According to r2SCAN, the recoil ejection of H from the surface of Si$_{3}$N$_{4}$ (amorphous, with F and NH, rearranged) (T = 0 K, cell area A = 1.16 nm², outward recoil ⊥ surface, outermost H bound to 1 surface N) (remark: a learned potential made the glass) has a H–N bond length to the surface before the recoil of 1.01 Å, a Bader charge on the kicked H atom before the kick of 0.48 e and an avg. Bader charge (bonded N neighbors, pre-kick) of -1.98 e.